- hexagonal Mg₂Ni, +2.25% shear strain between [11-20] and [1-100]: r²SCAN mean nearest-neighbour distance 2.613 Å, min. Mg–1NN distance 2.621 Å, maximum distance from Mg to its first-shell neighbors 3.387 Å
- Ta2TiMo9 (Immm), on the lattice of Hf2TiMo9: r²SCAN mean nearest-neighbour distance 2.744 Å, average nearest-neighbor distance at the 14-coordinate Ta site 2.958 Å
- Rb₂Al₂PbSn (P4mm, tetragonal), +4.5% shear strain between [110] and [001]: r²SCAN mean nearest-neighbour distance 3.103 Å, min. Al–1NN distance 2.847 Å, maximum distance from Al to its first-shell neighbors 2.922 Å
- Sb₂STe₂ (Imm2, orthorhombic), on the lattice of In2STe2: r²SCAN mean nearest-neighbour distance 2.703 Å, average distance from the Sb site to its first coordination shell 2.509 Å
- CaZn₂Si₂ (I4/mmm, tetragonal), on the lattice of CaAu2Si2: r²SCAN mean nearest-neighbour distance 2.615 Å, average nearest-neighbor distance at the 4-coordinate Zn site 2.544 Å
- YIrAgAl5 (C2/m), +2% uniaxial strain along [010], other dimensions held: r²SCAN mean nearest-neighbour distance 2.591 Å, min. Ag–1NN distance 2.556 Å, maximum distance from Ag to its first-shell neighbors 2.780 Å
- Mn12Sn5 (R32), on the lattice of Mn12Ge5: GGA-PBEsol mean nearest-neighbour distance 2.376 Å, average distance from the Sn site to its first coordination shell 2.575 Å
- Ti₂Nb₃Co₅ (P4/mmm, tetragonal), on the lattice of Ti2Nb3Ru5: r²SCAN mean nearest-neighbour distance 2.686 Å, average nearest-neighbor distance at the 14-coordinate Co site 2.883 Å
- AuCuIn₂Bi₄ (P3m1, trigonal), +1% biaxial strain in the (0001) plane, other dimensions held: r²SCAN mean nearest-neighbour distance 2.939 Å, min. In–1NN distance 2.917 Å, maximum distance from In to its first-shell neighbors 3.491 Å
- MoO₃ (P4̄2₁m, tetragonal): GGA-PBEsol (remark: doubtful) mean nearest-neighbour distance 1.758 Å
- Ti₄CrN₅ (R3̄m, rhombohedral), on the lattice of Hf4CrN5: r²SCAN mean nearest-neighbour distance 2.210 Å, average nearest-neighbor distance at the 6-coordinate Ti site 2.226 Å
- FeC₆Ge₂N₆ (P3̄, trigonal), on the lattice of FeC6Sn2N6: rev-vdW-DF2 mean nearest-neighbour distance 1.334 Å, average nearest-neighbor distance at the 3-coordinate Ge site 2.011 Å
- TiNb₂NiSi₄ (Pm, monoclinic), on the lattice of TiW2NiSi4: GGA-PBEsol mean nearest-neighbour distance 2.426 Å, average distance from the Nb site to its first coordination shell 2.770 Å
- Pb₂MnWO₆ (C2/m, monoclinic), spins 120° spiral: GGA-PBEsol mean nearest-neighbour distance 2.078 Å
- MgAl2GeO6 (R3), on the lattice of MgAl2SnO6: HSE mean nearest-neighbour distance 1.915 Å, average nearest-neighbor distance at the 6-coordinate Ge site 1.933 Å
- NaAlAs (C2/m, monoclinic), on the lattice of NaInAs: r²SCAN mean nearest-neighbour distance 2.716 Å, average nearest-neighbor distance at the 4-coordinate Al site 2.669 Å
- Mg2YSbO6 (R3), +1.2% shear strain between [0001] and [1-100]: HSE mean nearest-neighbour distance 2.021 Å, min. Mg–1NN distance 2.015 Å, maximum distance from Mg to its first-shell neighbors 2.243 Å
- Mg₂Ag₃PdAl₄ (P1, triclinic), +2.4% uniaxial strain along [100], other dimensions held: r²SCAN mean nearest-neighbour distance 2.672 Å, min. Pd–1NN distance 2.529 Å, maximum distance from Pd to its first-shell neighbors 3.102 Å
- Ba₃Au₄In₂ (C2/m, monoclinic), -2.4% uniaxial strain along [010], other dimensions held: r²SCAN mean nearest-neighbour distance 2.993 Å, min. Ba–1NN distance 3.302 Å, maximum distance from Ba to its first-shell neighbors 4.039 Å
- In2Ga4Te5Se (Cm), +3% biaxial strain in the (010) plane, other dimensions held: HSE06+D3 mean nearest-neighbour distance 2.625 Å, min. Se–1NN distance 2.462 Å, maximum distance from Se to its first-shell neighbors 2.673 Å
- Sr3ZnO4 (Amm2): HSE (remark: doubtful: two programs disagree under PBEsol) mean nearest-neighbour distance 2.204 Å, a-axis length 3.846 Å, c-axis lattice parameter 8.675 Å, average nearest-neighbor distance at the 4-coordinate Sr site 2.388 Å
- spinel Si₃N₄, +3% biaxial strain in the (111) plane, other dimensions held: HSE mean nearest-neighbour distance 1.832 Å, min. Si–1NN distance 1.778 Å, maximum distance from Si to its first-shell neighbors 1.911 Å
- SrAuO₂ (C2/m, monoclinic), -1.5% uniaxial strain along [010], other dimensions held: HSE mean nearest-neighbour distance 2.153 Å, min. Sr–1NN distance 2.573 Å, maximum distance from Sr to its first-shell neighbors 2.576 Å
- delta-Sb₂Te, +3% shear strain between [11-20] and [1-100]: r²SCAN+D3(BJ) mean nearest-neighbour distance 2.964 Å, min. Te–1NN distance 2.985 Å, maximum distance from Te to its first-shell neighbors 3.175 Å